First-principles data

Crystal	Space group	System	Theory	Remark	Result
bare MgO(100)	-	reaction MgCl2* + TMEDA(g) → MgCl2(TMEDA)* (TMEDA = tetramethylethylenediamine) at a top Mg atom (originally bonded to 5 O), 1.41 nm² cell	ωB97M-V//r2SCAN+rVV10	not checked against measurements; a state may be metastable	energy of reaction for ligand uptake -1.18 eV
amorphous mixed oxide of indium, gallium and zinc in the atomic proportions 1:3:2	-	Zn atom (bonded to 4 O at 1.87 to 2.04 Å), no defects, quench #5	r2SCAN with semicore states	such values missed their lab check; a learned potential made the glass	nuclear quadrupole coupling constant C_Q of ⁶⁷Zn 26.9 MHz
S substituting for Al at the Σ9 (221)[1-10] symmetric tilt grain boundary in CsCl-type RuAl	-	substituted for Al where the boundary is most open, one solute atom per 0.80 nm² of grain boundary	DFT-r2SCAN	not checked against measurements	segregation energy relative to a substitutional site in bulk RuAl (negative = favorable segregation) -0.18 eV
reactant complex (RC) for the insertion reaction WCl₅ + SiF₂ → W(SiClF₂)Cl₄ in the gas phase	-	spin-1/2 state	PW6B95-D3(BJ)//ωB97X-D3(BJ)	not checked against measurements; strong spin-orbit coupling is left out	relative enthalpy at 298 K (vs. separated reactants) -38.3 kJ/mol
Pca2_1 Hf₀.₅Zr₀.₅O₂ (001) slab in vacuum (8 cation layers)	-	P along c, Hf and Zr ordered on alternate planes, F⁻ adsorption on the positive side and F-for-O substitution on the negative side, 1 of each per 26 Å²	PBEsol on r2SCAN+rVV10 geometries	not checked against measurements; rough, as the bare film leaves this phase	per-pair energy of placing charges on the bare film's surfaces by reaction with HF and elimination of H₂O (negative means energetically favourable) -1.977 eV
the gas-phase dissociation GeCl2(OEt) → GeCl(OEt) + Cl	-	-	r2SCAN-D4//ωB97X-D3(BJ)	not checked against measurements	dissociation energy at 0 K 2.06 eV
alpha-quartz O₂Si	-	H interstitial defect paired with a F-on-O substitution, charge 0, C1 symmetry, local vibrational mode: the highest of 4, mainly a stretch of Si-H	RPBE at r2SCAN's lattice	-	ω_harm 2473 cm⁻¹
a-HfO₂ (6.7 OH/nm²)	-	reaction O-H* + HfCp2Me2 → O-Hf(C5H5)2Me* + CH4 (HfCp2Me2 = bis(cyclopentadienyl)dimethylhafnium), supercell area 1.19 nm², p_gas = 10 Pa	transition-state theory on HSE06-D3(BJ)//r2SCAN+rVV10	r2SCAN+rVV10 missed its lab check on sticking probabilities; one patch of a glass that a learned potential made	activation energy for reaction out of the adsorbed state from the Arrhenius equation at 250 °C 0.96 eV; log10(k/s⁻¹) from the adsorbed state at 250 °C 2.0; log10(k_−1/s⁻¹) for the reverse step at 250 °C -11.4; log10 of the reaction probability per surface collision at 250 °C -2.3
monoclinic HfO2(010) between TiN(001) electrodes with 3.7 more O per nm²	-	O atom (bonded to 4 Hf at 2.12 to 2.33 Å; 2.5 Å from the defect's centre; 4.3 Å into the monoclinic HfO2(010) from the electrode's outer plane) at an O vacancy (2.0 Å into the monoclinic HfO2(010) from the electrode's outer plane) in a stack	PBEsol ΔSCF on r2SCAN geometries	atoms' shifts narrowly missed their lab check; one small model of the interface; a lower structure may be missing	change in the same atom's O 1s binding energy on introducing the defect 0.12 eV; initial-state contribution to the O 1s core-level shift relative to the same atom without the defect 0.39 eV; final-state relaxation contribution to the O 1s BE shift vs. the same atom with no defect -0.27 eV
bulk InP (F-43m) in which 1.56% of the phosphorus sites are occupied by sulfur (impurity density 3.1×10²⁰ cm⁻³)	-	host at its undoped r2SCAN+rVV10 lattice constants, with regularly spaced neutral dopants	DFT-r2SCAN	the same calculation in HSE06 missed its lab check	change in optical m* on switching on spin-orbit coupling for the pristine host in the rigid-band approximation (RBA) at the same n-type carrier density 0.0 %
a-InGaZnO₄ (cooling rate 270 K/ps)	-	Ga atom (bonded to 4 O; 3.74 Å from the defect) at interstitial H (charge -1; as H on metal; nearest metals Zn at 1.6 Å, Zn at 1.8 Å, In at 2.7 Å, Zn at 3.2 Å and Zn at 3.6 Å)	HSE06 on r2SCAN geometries	such values missed their lab check; a learned potential made the glass; the structure isn't a minimum in HSE06; usually not the lowest form at this charge	⁷¹Ga quadrupolar coupling constant C_Q 21.1 MHz
the gas-phase dissociation SbI → Sb + I	-	-	r2SCAN-D4//ωB97X-D3(BJ)	not checked against measurements	dissociation energy at 0 K 2.19 eV
α-AlF₃(01-12) (CN = 5 site)	-	ligand transfer F* + Sn(acac)2 → acac* + SnF(acac), which hands acac to a top Al atom (originally bonded to 5 F), surface area of 1.92 nm² per cell	r2SCAN+rVV10	the saddle covers only a later part of the step; the saddle may be that of another motion	QTAIM charge of the reacting F atom in the transition state -0.85 e; QTAIM charge of the reacting Sn atom in the transition state 1.51 e
β-Si3N4	P63/m	Sb on N's site, on the N site with 3 Si neighbours at a mean 1.74 Å, net spin 1 μB at charge +3 and 0 μB at charge +2, in a metastable form at charge +2	HISS + one-dimensional multiphonon theory with HSE06 coupling	it has rearranged away from the named sites; the repulsion is overstated; such values missed their lab check badly, and real capture can be far faster	σ_p (direct multiphonon, 300 K, q = +2) 6.2e-22 cm²
amorphous In-Ga-Zn oxide (In:Ga:Zn = 10:1:1)	-	O atom (bonded to 3 In and 1 Ga at 1.86 to 2.32 Å), defect-free, quenched sample 1	LAK on r2SCAN geometries	such values missed their lab check; a learned potential made the glass	¹⁷O quadrupole coupling C_Q (eQV_zz/h) -2.42 MHz
0°-aligned WS₂/WS₂ bilayer (bottom layer AbA, top layer BcB)	-	biaxially strained by +2%, stacking written from the bottom layer up, anion sites capitalized	optB86b-vdW	not checked against measurements	change in electrostatic potential from the bottom vacuum to the top vacuum -64.2 mV; rigid-layer shear mode frequency 17.6 cm⁻¹; layer-breathing phonon frequency with the layers treated as rigid 29.6 cm⁻¹; VB splitting at K (top two bands) 72 meV; average electrostatic potential at the top-layer atoms relative to the bottom-layer atoms -63.7 mV
gaseous Mo(CO)(NO)	-	name: carbonyl(nitrosyl)molybdenum	ωB97M-V//ωB97X-D3(BJ)	a ground state's spin is unsure; spin-contaminated	Mo 4d character of the orbital vacated on vertical ionization 76 %; O 2p character of the orbital vacated on vertical ionization 13 %; C 2p character of the orbital vacated on vertical ionization 10 %; r.m.s. radius of the orbital that loses an electron on vertical ionisation 1.5 Å
AlN(0001) with 75% of the surface Al atoms bearing NH₂ and 25% bearing NH₃	-	reaction N-H* + Ru(cymene)(chd) → N-Ru(cymene)(chd·H)* (Ru(cymene)(chd) = (1,3-cyclohexadiene)(p-cymene)ruthenium), supercell area 1.00 nm², p_gas = 10 Pa	transition-state theory on optB88-vdW//r2SCAN+rVV10	r2SCAN+rVV10 missed its lab check on sticking probabilities; a higher saddle may lie on the way; a lower path may exist; crowded by its periodic images; the polar slab has an unscreened field	activation energy for reaction out of the adsorbed state from the Arrhenius equation at 250 °C 2.11 eV; log10(k/s⁻¹) from the adsorbed state at 250 °C -8.4; log10 of the one-way (forward) rate per site in s⁻¹ at 250 °C, with no reverse reaction -12.2
Zr-doped polar orthorhombic (Pca2_1) HfO₂ with Zr on 75% of cation sites, the dopants filling adjacent cation planes normal to the polar phase's c axis in turn	-	polar–spacer layer exchange pathway, uniform ferroelectric switching in a Zr₂₄Hf₈O₆₄ supercell at zero stress	r2SCAN+rVV10	not checked against measurements; another path to the same state is lower	polarization reversal barrier 102.1 meV per formula unit
amorphous mixed oxide of indium, gallium and zinc in the atomic proportions 3:1:2	-	In atom (neighbours O at 2.11, 2.14, 2.15, 2.18 and 2.20 Å; nearest metal In at 3.13 Å; 2.02 Å from the defect) at an O vacancy (charge +1; the missing O was bonded to 3 In; nearest metals In at 2.0 Å, In at 2.0 Å, In at 2.2 Å, Ga at 3.5 Å and Zn at 3.7 Å)	LAK on r2SCAN geometries	not checked against measurements; a learned potential made the glass; the isotropic part lacks core polarization; this form is never the stable one in HSE06	¹¹⁵In isotropic hyperfine coupling constant 721 MHz; principal value of A(¹¹⁵In) with the smallest magnitude 683 MHz; A_mid(¹¹⁵In) (hyperfine principal value of intermediate magnitude) 687 MHz; ¹¹⁵In HFCC (largest-magnitude principal component) 794 MHz
gas-phase dissociative ionization e⁻ + GeMe3(SiCl3) → GeMe2(SiCl3) + CH3⁺ + 2 e⁻	-	-	r2SCAN-D4//ωB97X-D3(BJ)	not checked against measurements	thermochemical threshold at 0 K 13.21 eV
cyclic C(CHCH₃)CHCH(O)CHCHCH adsorbed on the Mo(111) surface	-	-	rev-vdW-DF2	this method missed its lab check	formation energy relative to CH₄(g), H₂O(g) and H₂(g) 5.38 eV
bare C54-TiSi2(001)	-	tetrakis(dimethylamido)hafnium adsorbed, 1.57 nm² cell	optB88-vdW//r2SCAN+rVV10	not checked against measurements; the slab has a lower form	E_ads of the molecule (negative = bound) -3.33 eV
rutile TiO₂–SnO₂ with (001) superlattice ordering	-	2 cation layers alternating with 1, no applied stress, P21/c space group	r2SCAN+rVV10	not checked against measurements; the rutile cell can't hold a distortion that may lower it	Sn-site ECoN 6; greatest distance of any Sn atom from its ideal site 0.00 Å; greatest distance of any O atom from its ideal site 0.07 Å
bare Cu(111)	-	AlCl3 adsorbed on a full inhibitor layer of butanethiol (bound by BuSH → C4H9S* + ½ H2; 6.1 per nm²), less one molecule per cell,, 1.48 nm² cell	r2SCAN+rVV10	the adsorbed precursor has a lower state, perhaps behind a barrier	minimum interatomic distance between Al of the adsorbed molecule and H of the inhibitor layer 2.11 Å; precursor Al height relative to the top of the undisturbed layer (highest heavy atom) 1.0 Å; q_Bader of the adsorbed molecule 0.01 e
amorphous mixed oxide of indium, gallium and zinc in the atomic proportions 2:1:1	-	In atom (bonded to 5 O and 1 H; to 6 O without the defect; 2.05 Å from the defect) at an O vacancy holding one H (charge -1; as H on metal; the missing O was bonded to 4 In; nearest metals In at 1.9 Å, In at 2.4 Å, In at 2.7 Å, In at 2.9 Å and In at 3.5 Å)	DFT-r2SCAN	such values missed their lab check, which had only other elements; a learned potential made the glass; it may ionize in a larger cell; metals trap two of the electrons, and in HSE06 such forms are almost never as stable as charge +1	¹¹⁵In quadrupolar coupling constant C_Q -259 MHz; EFG asymmetry parameter η 0.84
amorphous Al2O3 with 7.2 OH per nm²	-	reaction O-H* + HfCp(OMe)3 → O-Hf(C5H5)(OMe)2* + MeOH (HfCp(OMe)3 = (cyclopentadienyl)trimethoxohafnium), 1.11 nm² cell	rev-vdW-DF2//r2SCAN+rVV10	not checked against measurements; one patch of a glass that a learned potential made; the slab has a lower form	reaction energy from the separated reactants to the adsorbed products -1.64 eV; ΔE_rxn (separated reactants → separated products) -1.23 eV; E_des of the gaseous product 0.41 eV
amorphous In-Zn oxide (In:Zn = 1:2)	-	O atom (bonded to 4 In at 2.11 to 2.32 Å), defect-free, quenched sample 1	r2SCAN with semicore states	such values missed their lab check; a learned potential made the glass	¹⁷O quadrupole coupling C_Q (eQV_zz/h) -2.00 MHz
CH₃CH₂CH₂C adspecies on the Si termination of CoSi₂(111)	-	-	rev-vdW-DF2	-	minimum bond length from adsorbed-species carbon to surface cobalt 1.79 Å; minimum bond length from adsorbed-species carbon to surface silicon 1.85 Å; longest carbon-carbon bond length in the adsorbate 1.54 Å
gaseous HfFCl3	-	name: trichlorofluorohafnium	ωB97M-V//ωB97X-D3(BJ)	-	Hf 5d contribution to the orbital occupied by the extra electron at the optimized anion geometry 58 %; Hf 6s contribution to the orbital occupied by the extra electron at the optimized anion geometry 26 %; Cl 3p contribution to the orbital occupied by the extra electron at the optimized anion geometry 7 %; fraction of the excess-electron orbital not spanned by the occupied free-atom shells at the anion equilibrium geometry 8 %; root-mean-square orbital radius r_rms of the excess electron (relaxed anion) 1.8 Å
Ir(CO)₂ + NO dissociation channel of the isolated Ir(CO)₂(NO) molecule	-	-	PBE0-D3(BJ)//ωB97X-D3(BJ)	not checked against measurements	dissociation energy at 0 K 2.18 eV
reaction TiCp(NH)* + H* → Ti(NH)* + CpH* on N/Ti-terminated TiN(100)	-	-	harmonic transition-state theory on optB88-vdW//rev-vdW-DF2	the same calculation in rev-vdW-DF2 missed its lab check on barriers; only an estimate, as no saddle converged	log10 of the forward rate constant in s⁻¹ at 200 °C, per site at unit coverages -11.3; log10 of the forward rate constant in s⁻¹ at 300 °C, per site at unit coverages -6.9; log10 of the forward rate constant in s⁻¹ at 400 °C, per site at unit coverages -3.7; log10(k_rev/s⁻¹) at 300 °C, per site at unit coverages 11.9